Calculated properties

According to PBE+U, Co₁₁CuO₁₆ [P2/m, #10] has a theoretical Eg sampled on the k-grid (possibly larger than the full-zone gap, set to 0 when less than 0.1 eV) of 0.00 eV.
At the r2SCAN level, Sr₃Re₂FeO₉ [P6₃mc, #186] shows a theoretical Eg sampled on the k-grid (possibly larger than the full-zone gap, set to 0 when less than 0.1 eV) of 0.00 eV.